Computed values

| crystal | symmetry | case | expt. | method | remark | result |
|---|---|---|---|---|---|---|
| SnSiGe2 | P3m1 | +1% equibiaxial strain in (0001) | - | PBEsol | - | N(E) within ~0.2 eV of E_F 0.103 states/eV per atom; energy relative to the unstrained structure 1.999 meV atom⁻¹; average of the two in-plane principal stresses (tension taken as positive) 1.413 GPa |
| Sc2AuZn | P4/mmm | - | - | PBEsol | - | N(E) within ~0.2 eV of E_F 0.544 states/eV per atom; mean magnitude of the group velocity on the Fermi surface 3.587 10⁵ m/s; G_H 50.95 GPa; Hill Young's modulus E_H 131.0 GPa; Drude plasma energy ħω_p averaged over directions 3.442 eV; Drude ħω_p (ab-plane component) 2.730 eV |
| FeCo4Al3 intermetallic | P4/mmm | - | - | PBEsol+SOC | - | N(E) within ~0.2 eV of E_F 0.443 states/eV per atom; largest single-site spin moment (m_max) 2.760 μ_B; maximum absolute local orbital moment 0.051 μ_B |
| Ba2V2Se2OF2 | I4/mmm | +1.5% uniaxial strain along [100] | - | LDA (VWN) | not the ground state | N(E) within ~0.2 eV of E_F 0.677 states/eV per atom; spin polarisation of the electronic states near the Fermi level 21.91 %; largest single-site spin moment (m_max) 1.605 μ_B |
| BaAg5 intermetallic | F-43m | - | - | BLYP | - | N(E) within ~0.2 eV of E_F 0.646 states/eV per atom |
| W6IrNi intermetallic | Pm-3 | - | - | rev-vdW-DF2 | - | N(E) within ~0.2 eV of E_F 1.195 states/eV per atom |
| ScZr3N4 (scandium zirconium nitride) | Cmmm | - | - | PBEsol | - | N(E) within ~0.2 eV of E_F 0.288 states/eV per atom; G_H 168.8 GPa; Hill Young's modulus E_H 415.1 GPa; VRH Poisson's ratio 0.230; longitudinal sound speed in the polycrystalline material 8.478 km s⁻¹; speed of sound (shear waves, polycrystal) 5.021 km s⁻¹ |
| AuAg3In2 | Pm | - | - | PBEsol | - | N(E) within ~0.2 eV of E_F 0.250 states/eV per atom; G_H 26.00 GPa; Hill Young's modulus E_H 71.57 GPa; Drude plasma energy ħω_p averaged over directions 6.614 eV; directionally averaged resistivity–mean free path product 12.84 10⁻¹⁶ Ω m²; VRH Poisson's ratio 0.377 |
| CrMo3Ru2 intermetallic | R-3m | +1.2% equibiaxial strain in (11-20) | - | r²SCAN | - | N(E) within ~0.2 eV of E_F 0.640 states/eV per atom; energy relative to the unstrained structure 5.929 meV atom⁻¹; average of the two in-plane principal stresses (tension taken as positive) 5.298 GPa |
| Mn3Si (manganese silicide) | Pm-3m | lattice fixed to that of Mn3Ge | unstrained Mn3Si (DO3, Fm-3m): ordered moment = 1.72 μB (for Mn, B site) | LDA | - | N(E) within ~0.2 eV of E_F 1.485 states/eV per atom; mean magnitude of the group velocity on the Fermi surface 1.352 10⁵ m/s; spin polarisation of the electronic states near the Fermi level -28.45 %; largest single-site spin moment (m_max) 2.274 μ_B |
| Zr3InB (zirconium indium boride) | Pm-3m | - | - | r2SCAN+SOC | - | N(E) within ~0.2 eV of E_F 0.537 states/eV per atom |
| LaCu2Ga3 intermetallic | P6/mmm | - | - | r2SCAN+SOC | - | N(E) within ~0.2 eV of E_F 0.282 states/eV per atom |